DFT-r2SCAN gives Na(H$_{2}$SeO$_{3}$)(HSeO$_{3}$) (#7) a CBM effective mass of 2.40 m_0.

DFT-r2SCAN gives RhPSe (P213) a n(Rh 4d) per atom summed over filled states of 8.1, a centre of gravity of the occupied Rh 4d states with respect to the top of the valence band of -2.70 eV, a n(P 3p) per atom summed over filled states of 3.3, a centre of gravity of the occupied P 3p states with respect to the top of the valence band of -3.58 eV, a n(Se 4p) per atom summed over filled states of 4.2 and a centre of gravity of the occupied Se 4p states with respect to the top of the valence band of -3.88 eV.

DFT-r2SCAN gives Li$_{3}$Au (#225) an imaginary part of the dielectric constant due to interband transitions at 3 eV of 0.88 and an imaginary part of the dielectric constant due to interband transitions at 5 eV of 3.7.

DFT-r2SCAN predicts that Zr$_{6}$RuAl$_{2}$ (#189) has a cell volume per atom of 20.6 A^3/atom.

r2SCAN+rVV10 predicts that TlLaBr (#164) has a calculated VBM–CBM gap of 0.51 eV.

r2SCAN+rVV10 gives YScIn$_{2}$Te$_{4}$ (#10) (remark: metallic, and in good metals electrons carry most of the heat) a Pugh's ratio B/G of 1.49, a longitudinal sound velocity of 3.38 km s⁻¹, a sound velocity v$_{T}$ (shear mode) of 2.01 km s⁻¹, an average sound speed v$_{avg}$ of 2.23 km s⁻¹, a Debye temperature (Θ$_{D}$) of 210 K and a lower limit of lattice thermal conductivity of 0.41 W/m·K.

DFT-r2SCAN predicts that Ca$_{2}$AgGe$_{2}$ (#127) has a formation energy from the elements of -0.53 eV atom⁻¹.

r2SCAN+rVV10 predicts that KGaPaBr$_{6}$ (#163) has an electric field gradient V$_{zz}$ at K of 0.44 ×10²¹ V/m², a η$_{Q}$(K) of 0.00, a magnitude of C$_{Q}$(K) of 0.642 MHz, a highest-frequency K NQR line of 0.321 MHz, an electric field gradient V$_{zz}$ at Ga of 0.48 ×10²¹ V/m² and a η$_{Q}$(Ga) of 0.00.

DFT-r2SCAN predicts that Pt3O4 (Pm-3n) has a Pt 5d partial density of states at the Fermi level per eV per Pt atom of 0.74 and an O 2p partial density of states at the Fermi level per eV per O atom of 0.44.

r2SCAN+U gives NiSb$_{2}$O$_{6}$ (#150) a minimum Sb–O interatomic distance of 1.97 Å and a minimum Ni–O interatomic distance of 2.01 Å.

DFT-r2SCAN gives Y4Ge3Si (Pmm2) a cell volume per atom of 22.5 A^3/atom.

r2SCAN with spin–orbit coupling predicts that NbBr$_{5}$ (#2) has a spin splitting of the valence band of 0.00 meV, a VB spin-splitting coefficient α of 0.00 eV Å, a spin-orbit-induced spin splitting in the conduction band of 0.00 meV and a CB spin-splitting coefficient α of 0.00 eV Å.

DFT-r2SCAN gives Y2Rh3Au (R-3m) a minimum Rh–Au interatomic distance of 2.68 Å and a minimum Y–Rh interatomic distance of 3.14 Å.

DFT-r2SCAN predicts that CuAu$_{3}$Zn$_{4}$ (#166) has a product of resistivity and electron mean free path along the least favourable axis of 9.77 ×10⁻¹⁶ Ω m².

DFT-r2SCAN gives ScHf2Zr5 (I4/mmm) a magnitude of C$_{Q}$(Hf) of 371 MHz and a highest-frequency Hf NQR line of 74.1 MHz.

r2SCAN+rVV10 gives Ba$_{2}$PtBi$_{6}$ (#164) a single-crystal elastic constant C11 of 64.3 GPa, a single-crystal elastic constant C12 of 38.2 GPa, a single-crystal elastic constant C13 of 42.0 GPa, a single-crystal elastic constant C33 of 62.3 GPa, a single-crystal elastic constant C44 of 3.9 GPa and a single-crystal elastic constant C14 of 2.5 GPa.

DFT-r2SCAN gives La$_{2}$Pt$_{3}$InSi$_{4}$ (#115) an imaginary part of the dielectric constant due to interband transitions at 0.5 eV of 43, an imaginary part of the dielectric constant due to interband transitions at 0.75 eV of 26, an imaginary part of the dielectric constant due to interband transitions at 1 eV of 20, an imaginary part of the dielectric constant due to interband transitions at 1.25 eV of 16, an imaginary part of the dielectric constant due to interband transitions at 1.5 eV of 14 and an imaginary part of the dielectric constant due to interband transitions at 2 eV of 15.

DFT-r2SCAN gives La3Ge5 (P-62c) a formation energy from the elements of -0.85 eV atom⁻¹.

DFT-r2SCAN gives BaCdAs2O7 (P-1) a minimum As–O interatomic distance of 1.66 Å, a minimum Cd–O interatomic distance of 2.23 Å and a minimum Ba–O interatomic distance of 2.66 Å.

DFT-r2SCAN gives PdPt$_{3}$ (#221) a d ln μ/d ln V of the magnetic moment μ of 5.32 and a hydrostatic bulk modulus of 246 GPa.

r2SCAN+rVV10 predicts that Mg$_{3}$CdBr$_{8}$ (#166) has a hull distance of 5 meV atom⁻¹, an atomization energy per atom of 3.09 eV atom⁻¹ and a crystal density of 4.19 g/cm³.

DFT-r2SCAN gives Mn$_{6}$GaAl (#123) a d ln μ/d ln V of the magnetic moment μ of 0.79 and a hydrostatic bulk modulus of 82.2 GPa.

DFT-r2SCAN gives YIrAl (Pbcm) a density of states at the Fermi energy including spin-orbit interaction of 0.57 per eV per atom and a SOC-corrected cohesive energy of 5.66 eV atom⁻¹.

DFT-r2SCAN gives Co$_{2}$Pt$_{3}$ (#139) a net spin moment of 1.06 μB/atom.